Compound & Symmetry & System & Theory & Remark & E$_{form}$ [eV] \\
\hline
Au$_6$Cu & P4/mmm & neutral vacant gold site (12-fold site), in the copper-rich limit, using a cell of 28 atoms & r2SCAN+D3(BJ) & - & 0.69 \\
MgPt$_5$Ga & P4/mmm & neutral vacant magnesium site, supercell size: 28 atoms, reference: pure elements & N12 & doubtful: it includes the strain energy of another functional's geometry & 3.67 \\
Ba2CePtO6 & Fm-3m & neutral Ce vacancy, 40-atom cell, from the pure elements & SevenNet-l3i5+D3(BJ) (machine-learned potential) & - & 12.14 \\
Zn3SSeTe & Pm & neutral Se vacancy (site 1 of 2), 24-atom cell, from the pure elements & r²SCAN & - & 3.70 \\
HfRu$_2$FeC & P4/mmm & neutral vacant ruthenium site, supercell size: 30 atoms, reference: pure elements & rSCAN & doubtful: it includes the strain energy of another functional's geometry & 0.90 \\
InAlAsSb & P3m1 & neutral Al-on-Sb antisite, 36-atom cell, from the pure elements & HSE06 & doubtful: it includes the strain energy of another functional's geometry & 2.87 \\
Mg3Sc2Au2Zn & P-4m2 & neutral Zn-on-Au antisite (14-fold site), 32-atom cell, from the pure elements & r²SCAN & - & 1.04 \\
LiTcF$_6$ & Fm$\bar{3}$m & neutral vacant technetium site, supercell size: 32 atoms, reference: pure elements & r2SCAN-L & - & 16.38 \\
BaYMnS$_4$ & P2$_1$/m & neutral manganese-on-yttrium antisite defect, supercell size: 28 atoms, reference: pure elements & GGA-PBEsol & - & 5.16 \\
PbOsO$_3$ & I4$_1$/amd & neutral osmium self-interstitial, supercell size: 40 atoms, reference: pure elements & PET-MAD-S 1.6 (machine-learned potential) & - & 4.69 \\
Ta2Mo3S10 & - & neutral Mo-on-Ta antisite (site 2 of 2) in a sheet, 30-atom cell, from the pure elements & GGA-PBEsol & doubtful: it relaxed to a cell whose proportions differ from the given one's by over 8% & 0.44 \\
alpha-FeSO$_4$ & - & neutral iron-on-sulfur antisite defect, supercell size: 36 atoms, reference: pure elements & HSE06 & doubtful: it includes the strain energy of another functional's geometry & 3.78 \\
ScHfIrPd & F-43m & neutral Hf-on-Ir antisite, 32-atom cell, from the pure elements & optB88-vdW & doubtful: it includes the strain energy of another functional's geometry & 3.43 \\
PtNi$_6$AgAl$_8$ & Cmmm & neutral silver-on-nickel antisite defect (site 3 of 3), supercell size: 32 atoms, reference: pure elements & AM05 & doubtful: it includes the strain energy of another functional's geometry & 1.51 \\
SrRh$_2$SiGe & I4mm & neutral vacant germanium site, supercell size: 25 atoms, reference: pure elements & r²SCAN & - & 2.74 \\
La$_6$ZrO$_{12}$ & R$\bar{3}$ & neutral vacant oxygen site (next to 4 La), supercell size: 38 atoms, reference: pure elements & SevenNet-l3i5 (machine-learned potential) & - & -0.60 \\
SrAg$_3$Ga$_9$ & P$\bar{1}$ & neutral vacant gallium site (5-fold site), supercell size: 26 atoms, reference: pure elements & HSE06 & doubtful: it includes the strain energy of another functional's geometry & 0.21 \\
ScPdAg & Cmcm & neutral vacant silver site, supercell size: 36 atoms, reference: pure elements & optB88-vdW & doubtful: it includes the strain energy of another functional's geometry & 0.90 \\
ordered W$_{0.75}$Mo$_{0.25}$S$_{0.75}$Te$_{1.25}$ & P1 & neutral vacant tellurium site (site 1 of 5), supercell size: 24 atoms, reference: pure elements & LAK & doubtful: it includes the strain energy of another functional's geometry & 1.73 \\
CrCo$_2$GaC & P4/mmm & neutral vacant gallium site, supercell size: 30 atoms, reference: pure elements & HSE06 & doubtful: it includes the strain energy of another functional's geometry & 1.33 \\
LaScNi2Sn2 & C2/m & neutral Sc vacancy, 24-atom cell, from the pure elements & GGA-PBEsol & - & 3.09 \\
MgTiPd & P4/nmm & neutral vacant magnesium site, supercell size: 54 atoms, reference: pure elements & SevenNet-l3i5 (machine-learned potential) & doubtful: it relaxed to a cell whose proportions differ from the given one's by over 8% & 0.99 \\
Sc$_2$Ga$_2$GeO$_8$ & C2/m & neutral vacant oxygen site (next to 3 Ga and 1 Sc), supercell size: 26 atoms, reference: pure elements & HSE06 & - & 5.02 \\
V$_3$Mo$_3$Sn$_2$ & R32 & neutral vacant molybdenum site, supercell size: 32 atoms, reference: pure elements & GGA-PBEsol & - & 2.62 \\